Computed values

- tetragonal V$_3$Mo$_2$Rh(110) slab (No. 123), 6.4-Å-thick slab: HSE12 (remark: doubtful: it includes the strain energy of another functional's geometry) E$_{surf}$ 3.1 J/m²